Simulation summary

formula; symmetry; method; remark; energy of mixing from Ba4Au2O and Sr4Au2O in the I4/mmm structure [meV/atom]
Au2Sr3BaO; Immm; PBEsol; doubtful: the cell and its end members may not have kept one structure; 37.11